Computed values

formula & space group & theory & remark & formation energy per atom [eV per atom] & measured \\
\hline
SbMnO3 & I4mm & rev-vdW-DF2 & - & -1.46 & - \\
CSiO₄ & P-6m2 & r²SCAN & doubtful: it includes the strain energy of another functional's geometry & -1.77 & - \\
3C-SiC & F-43m & PBEsol & doubtful: it includes the strain energy of another functional's geometry & -0.27 & formation enthalpy = -65.3 kJ/mol (cubic, beta, 298.15 K) \\
BaSrNb₂O₆ & P4/mmm & SevenNet-l3i5 (machine-learned potential) & - & -2.76 & - \\